Calculated properties

compound, symmetry, system, method, K_0 [GPa]
monoclinic SrCr2O5, P21/m, in the unit cell of SrV2O5, MACE-MPA-0 (machine-learned potential), 29